Computed values

Within revTPSS, Cu3AsS4 (P-43m) (+1.6% biaxial strain in the (001) plane) is found to have a N(E) within ~0.2 eV of EF of 0.312 states/eV per atom.